Computed values

formula	symmetry	system	functional	near-Fermi-level density of states (DOS, window half-width ≈ 0.4 eV) [states/eV per atom]
GdFeO3-type LaTiO₃	-	-	LDA	0.474
tetragonal Y₄AsSe₃	I4/mmm	Y-site Bi (next to 2 As and 4 Se), substitution level 1/16	PBEsol	0.413
Pd6InSb	P-6m2	neutral Pd vacancy (site 1 of 2), 24-atom cell	OFR2	0.452
YTaN2	Pnma	Ti substituting for Y, 1 in 8	HSE03	0.182